O2 on TiN(111) with θ(O) = 1 ML in the next N lattice positions and θ(H) = 1/3 ML on top of the O, molecular adsorbate, areal density 1.08 nm⁻² / r2SCAN+rVV10 (remark: an idealized termination; at best metastable, as a reacted form is lower in r2SCAN+rVV10; a bond of the surface opens) / shortest bond from adsorbate O to surface Ti 1.81 Å / largest change in O-O bond length on adsorption 0.249 Å
acetic acid adsorbed on fluorinated rutile TiO2(110), with 5.2 terminal F and 5.2 bridging F per nm², molecular adsorbate, areal density 0.87 nm⁻² / r2SCAN+rVV10 (remark: the surface is metastable, as it has a lower form) / shortest bond from adsorbate O to surface Ti 2.09 Å / shortest hydrogen bond (O-H···F, from the adsorbate's H to the acceptor) 1.77 Å / largest change in C-O bond length on adsorption -0.051 Å / largest change in O-H bond length on adsorption 0.017 Å / largest change in C-C bond length on adsorption -0.015 Å